Calculated properties

[DFT (r2SCAN)] YLaCa2S4 in P2/m, no. 10: C46 = 20.7 GPa